Simulation summary

crystal & method & work of separation [J/m²] & shortest distance across [Å] & interface dipole [eV] \\
\hline
film of ZnTiO3(0001) [R-3] on Bi2GeTe4(0001) [R-3m] & r2SCAN+rVV10 & 0.44 & 2.92 & 0.65 \\